{"formula": "dimer-reconstructed Si(100)-(2×1) surface with each dimer atom capped by one F", "case": "etch step (*Si)2(*SiF)Si• + COF2(g) → (*Si)2(*SiF)SiF + COF(g) (the dangling bond taking F from COF2), 1.18 nm^2 surface supercell", "xc": "rev-vdW-DF2//r²SCAN+rVV10", "remark": "r2SCAN+rVV10 missed its lab check on barriers; its electronic state is in doubt; semilocal DFT tends to lower or remove radicals' barriers", "activation energy E_a, referenced to the adsorbed state [eV]": 1.04, "ΔE_TS (relative to the separated reactants) [eV]": 0.70, "reverse barrier from the adsorbed products [eV]": 1.35, "effective barrier including desorption, defined as the largest rise from any state to a later state [eV]": 1.04}
{"formula": "hydroxylated α-cristobalite SiO2(101) (4.9 OH/nm², single silanols)", "case": "etch step (*O)2SiF2 + MeOH(g) → (*O)SiF2(OCH3) + *OH (MeOH breaking the Si-O back bond; once the site has reacted with 1 HF), supercell cross-section 1.63 nm²", "xc": "HSE06-D3(BJ)//r²SCAN+rVV10 with a CCSD(T) cluster correction", "remark": "r2SCAN+rVV10 missed its lab check on barriers; a higher saddle may lie on the way", "forward barrier from the adsorbed state [eV]": 1.45, "ΔE_TS vs. isolated reactants [eV]": 0.66, "backward activation energy E_a,b [eV]": 0.68}
{"formula": "otherwise clean Si(001)-2×1", "case": "reaction SiH3* → SiH2* + H* (decomposition of an adsorbed fragment; the group's H moves to a surface Si atom that is three or more bonds from its site, and its Si atom bonds to a surface Si atom that is two bonds from its site) at the two atoms of one dimer (Ge-SiH3 and Ge-H), 2.36 nm² cell", "xc": "rev-vdW-DF2//r²SCAN+rVV10", "remark": "r2SCAN+rVV10 missed its lab check on barriers; a bare dimer is flat rather than buckled in some state; a lower path may exist; a spin crossing wasn't calculated", "barrier height [eV]": 0.98, "ΔE‡_rev [eV]": 1.37}
{"formula": "PSG with a 1:8 P:Si atomic ratio (modeled as Si32P4O74)", "case": "reaction P-O + NH3 → P-NH2 + H-O of one molecule with one P-O bond, at one 1.58 Å bond selected for low product energy, attacked P coordinated by 4 O, leaving O by 1 P and 1 Si, P–O–Si angle 147°", "xc": "rev-vdW-DF2 on r²SCAN+rVV10 geometries", "remark": "barely checked against measurements; the glass is a bond-switching model; other bonds change too; probably about 0.2 eV too low, to judge by coupled cluster on molecules; the highest of 2 saddles; the H passes by way of another atom; includes the molecule's move from another atom, where it may react more easily; a higher saddle may lie on the way", "barrier height from the molecule's lowest-energy configuration adjacent to the bond [eV]": 1.51}
{"formula": "adsorbate-free m-HfO2(001)", "case": "etch step CH2F2(g) → CH2F (on 1 Hf and 1 O) + F (on 2 Hf) (CH2F2 breaking its C-F bond), 1.06 nm^2 surface supercell", "xc": "r²SCAN+rVV10", "remark": "not checked against measurements; the surface is metastable, as it has a lower form", "activation energy E_a, referenced to the adsorbed state [eV]": 1.04, "ΔE_TS (relative to the separated reactants) [eV]": 0.21, "activation barrier in the reverse direction [eV]": 3.73}
{"formula": "amorphous Si3N4 with 4.3×10¹⁴ cm⁻² NH2 and 4.3×10¹⁴ cm⁻² NH", "case": "reaction SiMe2Cl2 → SiC2H6Cl* + Cl* (SiMe2Cl2 = dichlorodimethylsilane), simulation cell cross-section 1.16 nm²", "xc": "ωB97M-V//r²SCAN+rVV10", "remark": "r2SCAN+rVV10 missed its lab check on barriers; its edge-sharing tetrahedra may be unusually reactive; one patch of a glass that a learned potential made; the slab has a lower form", "activation energy E_a referenced to the adsorbed state [eV]": 0.90, "saddle-point energy relative to the isolated reactants [eV]": 0.20}
{"formula": "fluorinated monoclinic ZrO2(-111) surface at a F coverage of 18.0 nm⁻²", "case": "ligand transfer F* + SiCl4 → Cl* + SiFCl3, which hands Cl to a top Zr atom (originally bonded to 5 F and 3 O), 1.33 nm^2 surface supercell", "xc": "RPBE//r²SCAN+rVV10", "remark": "r2SCAN+rVV10 missed its lab check on barriers; a higher saddle may lie on the way; the starting site has a lower form; the surface is metastable, as it has a lower form; this method's largest rise lies between other states", "activation energy E_a, referenced to the adsorbed state [eV]": 1.97, "ΔE_TS (relative to the separated reactants) [eV]": 2.29, "reverse barrier from the adsorbed products [eV]": 0.67}